When breakdown of SiCl(CH3)2 already adsorbed on ruthenium (0001) into SiClCH3* and CH3* is calculated with RPBE//rev-vdW-DF2, the Ea from the adsorbed reactant is 0.47 eV.
We ran RPBE//rev-vdW-DF2 on the reaction MoCl* → Mo* + Cl* on Mo(321) precovered with 16.2 Si per nm² (1.11 nm² cell) (remark: the surface itself rearranges) and found that its Ea from the adsorbed reactant is 0.50 eV and its ΔΔE_TS (covered − clean, each vs. gas phase) is 0.55 eV.
When the reaction AlH2F* → AlHF* + H* on Al/Co-terminated CoAl(110) is calculated with rev-vdW-DF2 (remark: this method missed its lab check), the Ea from the adsorbed reactant is 0.01 eV and the apparent activation barrier, referenced to the gas-phase reactant is -3.44 eV.
When the reaction cyclo[CCCHCHCHCH]* → CHCHCHCCCH* on Si-terminated hexagonal MoSi2(10-11) is calculated with r2SCAN+rVV10//rev-vdW-DF2 (remark: the same calculation in rev-vdW-DF2 missed its lab check), the Ea from the adsorbed reactant is 1.95 eV.
When SiH3I* → SiH3* + I* on Cu(111) is calculated with rev-vdW-DF2 (remark: this method missed its lab check), the Ea from the adsorbed reactant is 0.04 eV and the apparent activation barrier, referenced to the gas-phase reactant is -0.61 eV.
We ran RPBE//rev-vdW-DF2 on the elementary step SiH3CH3* + * → CH3* + SiH3* on Si-terminated Mo3Si(110) and found that its Ea from the adsorbed reactant is 0.99 eV and its apparent activation barrier, referenced to the gas-phase reactant is 0.24 eV.
When CH3C(CH3)NCH(a) → CH3C(CH2)NCH(a) + H(a) on the Si-terminated (111) face of CoSi2 is calculated with optB88-vdW//rev-vdW-DF2 (remark: the same calculation in rev-vdW-DF2 missed its lab check), the Ea from the adsorbed reactant is 1.05 eV.
When the reaction Cu(CF3C(O)CC(CF3)O)* → Cu* + CF3C(O)CC(CF3)O* on Al-terminated θ-CuAl2(001) is calculated with rev-vdW-DF2 (remark: this method missed its lab check), the Ea from the adsorbed reactant is 0.48 eV.